When Sn3 Te4 (R-3m) is calculated with r2SCAN+rVV10, the average volume per atom is 31.9 A^3/atom.